Compound  Symmetry  System  Functional  Remark  Result
Cu1 In1 Rh1 Zr1  -  (110) surface slab, thickness of about 9 Å, with substitution of the outermost Cu by Ag  DFT (LDA)  -  density of states within about 0.2 eV of the Fermi level 0.732 states/eV per atom
Cs1 Sb1 Sn1(11-20) surface  #186  slab thickness = 6.7 Å  DFT-PBEsol  -  surface energy 0.26 J/m²
Heusler YCu2In  Fm-3m  (110) surface, 9.2 Å film  HISS  doubtful: it includes the strain energy of another functional's geometry  surface energy 1.40 J/m²
MnAgZn  P4/nmm  -  DFT (r2SCAN)  -  lattice constant a 2.807 Å; lattice constant c 10.44 Å; density 9.214 g/cm³; mean distance to the nearest neighbour 2.543 Å; shortest distance between two atoms 2.283 Å
α-P3N5  #15  point defect Sn_P (site 1 of 2), 1/12 substitution  HLE17  -  net spin moment of the cell 0.998 μB; largest spin moment on one atom 0.262 μB
Co2 Pt1 Rh1(100) surface  #119  slab thickness = 7.4 Å  HISS  -  work function 4.45 eV
Nb2 Pd9 V1  #123  neutral vanadium on the niobium site, 24-atom supercell, referenced to the pure elements  MACE-MPA-0 (machine-learned potential)  -  defect formation energy 0.00 eV
Cr6 Ta7(10-11) surface  #166  slab thickness = 4.2 Å  N12  -  work function 3.59 eV
YAlNb2O8  C2  -  DD-RSH-CAM  -  calculated band gap 5.08 eV
Nd1 S6 Y3(001) surface  #11  slab thickness = 10.6 Å  hybrid DFT (HSE06)  -  ionization potential 5.83 eV
Ag1 O2 Rb1  #63  point defect Cl_O, 1/16 substitution  BLYP  -  net spin moment of the cell 1.001 μB; largest spin moment on one atom 0.333 μB
P1 Pd1 Sr1  #187  -  BLYP  doubtful: it includes the strain energy of another functional's geometry  energy of formation -1.08 eV per atom
K3HfTa2O9  P-3m1  -  r²SCAN+SOC  -  density of states within about 0.4 eV of the Fermi level 0.402 states/eV per atom
Ge1 S2  #122  point defect Mg_Ge, 1/10 substitution  hybrid DFT (HSE06)  doubtful: it includes the strain energy of another functional's geometry  substitution energy 1.57 eV
K1 Lu1 O2(11-20) surface  #166  slab thickness = 10.1 Å  DFT (r2SCAN)  -  surface energy 1.27 J/m²
Cr3Rh4  C2/m  (001) surface, 11.6 Å film  DFT-PBEsol  -  density of states within about 0.2 eV of the Fermi level 1.301 states/eV per atom